[DFT-LDA] chalcopyrite magnesium silicon nitride (No. 122), at a pressure of 20 GPa: volume = 9.4 Å³/atom
[r2SCAN meta-GGA] Be3Sr3Sb2AsH3 (No. 146): volume = 18.2 Å³/atom
[DFT-LDA] Hg2CdSeTe2 (No. 119): volume = 31.8 Å³/atom
[HSE06 hybrid DFT] Li2GeSTe2 (No. 156): volume = 21.4 Å³/atom